DFT results

- bare Ru(0001), C atom (in CH2; bonded to 2 H, and to 3 Ru of the surface) of the adsorbed product of the step Me* → CH2* + H* (earlier: Me is adsorbed alone), coverage 0.99 per nm²: r2SCAN ΔSCF on r2SCAN+rVV10 geometries (remark: the product may have lower forms) Fermi-referenced C 1s XPS binding energy calibrated to a single measured peak 283.51 eV
- OH-terminated α-cristobalite SiO$_{2}$(101) bearing 4.9 single Si–OH groups per square nanometer, C atom (in C4H13HfN2O; bonded to 3 H and N; C-N 1.47 Å; one of 3 alike) of the adsorbed product of the step O-Hf(C5H5)(NMe2)2* + H2O → O-Hf(NMe2)2(OH)* + CpH (earlier: HfCp(NMe2)3 binds at O-H and loses NMe2 as HNMe2), coverage 0.61 per nm²: HSE06 ΔSCF on r2SCAN+rVV10 geometries (remark: its lab check passed, but had no case like this; the product may have lower forms) C 1s core ionization energy (relative to the vacuum level of the surface with no adsorbate, calibrated using one experimental peak) 291.01 eV
- bare Ir(111), C atom (bonded to H and 2 C, and to Ir of the surface) of intact adsorbed (1,3-cyclohexadiene)(methylcyclopentadienyl)iridium, coverage 0.98 per nm²: PBEsol ΔSCF on r2SCAN+rVV10 geometries (remark: its lab check passed, but had no case like this; partly dissociated, with a bond stretched by over 18%) Fermi-referenced C 1s XPS binding energy calibrated to a single measured peak 284.00 eV
- bare RuAl (110) substrate, C atom (bonded to H, 2 C and Ru; one of 8 alike) of intact adsorbed RuCp2, coverage 1.00 per nm²: RPBE ΔSCF on r2SCAN+rVV10 geometries (remark: its lab check passed, but had no case like this; at best metastable, as a reacted form is lower; the hole is probably overscreened in this small cell; a charge-transfer final state, so the main line may lie higher) Fermi-referenced C 1s XPS binding energy calibrated to a single measured peak 285.28 eV
- bare Ge(100) p(2×2) surface with tilted dimers, C atom (bonded to 2 C and O) of intact adsorbed acetylacetone (enol), coverage 0.78 per nm²: PBEsol ΔSCF on r2SCAN+rVV10 geometries (remark: less sure, as electrons probably drifted into a level that the hole pulls down) C 1s core ionization energy (relative to the vacuum level of the surface with no adsorbate, calibrated using one experimental peak) 290.37 eV
- gaseous isopropoxodimethylaluminium (AlMe2(OiPr)), C atom (bonded to H, O and 2 C), isolated molecule: PBEsol ΔSCF on r2SCAN+rVV10 geometries (remark: its lab check passed, but lacked some of these elements) C 1s BE (vs. E$_{vac}$, one-point calibration to experiment) 291.94 eV, carbon 1s core-electron binding energy shift (ΔCEBE) from C bonded to 4 H in gaseous CH$_{4}$ 1.10 eV
- bare Si(100), with buckled dimers (p(2×2)), C atom (bonded to O and Co; one of 2 alike) of intact adsorbed Co(CO)3(NO), coverage 0.85 per nm²: HSE06 ΔSCF on r2SCAN+rVV10 geometries (remark: its lab check passed, but had no case like this; less sure, as electrons probably drifted into a level that the hole pulls down) C 1s core ionization energy (relative to the vacuum level of the surface with no adsorbate, calibrated using one experimental peak) 292.15 eV
- amorphous Si3N4 with 4.3 NH2 and 4.3 NH per nm², C atom (in CO2; bonded to 2 O, and to N of the surface) of reacted CO2 (turned into CH2NO2 (with NH2 from the slab, on Si)), coverage 0.86 per nm²: r2SCAN ΔSCF on r2SCAN+rVV10 geometries (remark: its lab check passed, but had no case like this; one small patch, and a learned potential made the glass; the surface is metastable, as it has a lower form; other products may be lower; less sure, as electrons probably drifted into a level that the hole pulls down) C 1s core ionization energy (relative to the vacuum level of the surface with no adsorbate, calibrated using one experimental peak) 294.18 eV
- pristine Mo(110), C atom (in C2H6N; bonded to 3 H and N; one of 2 alike) of reacted Ta(NMe2)5 (split into C8H24N4Ta (on Mo) and C2H6N (on Mo)), coverage 0.89 per nm²: PBEsol ΔSCF on r2SCAN+rVV10 geometries (remark: its lab check passed, but had no case like this; other products may be lower) Fermi-referenced C 1s XPS binding energy calibrated to a single measured peak 285.34 eV
- gaseous butylamine (BuNH2), C atom (bonded to 2 H and 2 C; C-C 1.52 to 1.53 Å), isolated molecule: r2SCAN ΔSCF on r2SCAN+rVV10 geometries C 1s BE (vs. E$_{vac}$, one-point calibration to experiment) 290.38 eV, carbon 1s core-electron binding energy shift (ΔCEBE) from C bonded to 4 H in gaseous CH$_{4}$ -0.46 eV, C 1s initial-state shift vs. C bound to 4 H in CH$_{4}$(g) 0.38 eV, final-state component ΔE$_{final}$ of the C 1s shift from C bonded to 4 H in CH$_{4}$ gas -0.84 eV
- gaseous tris(dimethylamino)(methyl)silane (SiMe(NMe2)3), C atom (bonded to 3 H and Si), isolated molecule: r2SCAN ΔSCF on r2SCAN+rVV10 geometries C 1s BE (vs. E$_{vac}$, one-point calibration to experiment) 289.49 eV, carbon 1s core-electron binding energy shift (ΔCEBE) from C bonded to 4 H in gaseous CH$_{4}$ -1.35 eV, C 1s initial-state shift vs. C bound to 4 H in CH$_{4}$(g) -0.35 eV, final-state component ΔE$_{final}$ of the C 1s shift from C bonded to 4 H in CH$_{4}$ gas -1.00 eV
- a-HfO$_{2}$ with OH coverage of 6.7 nm⁻², C atom (bonded to 2 O and C) of intact adsorbed acetic acid, coverage 0.84 per nm²: r2SCAN ΔSCF on r2SCAN+rVV10 geometries (remark: its lab check passed, but had no case like this; one small patch, and a learned potential made the glass; less sure, as electrons probably drifted into a level that the hole pulls down) C 1s core ionization energy (relative to the vacuum level of the surface with no adsorbate, calibrated using one experimental peak) 293.88 eV